Y$_{2}$Pd$_{3}$AgAl$_{4}$ (space group C222), Pd-site In (InPd) (4-fold site), 1 out of 9 / HSE06 / density of states within about 0.4 eV of the Fermi level 0.464 states/eV per atom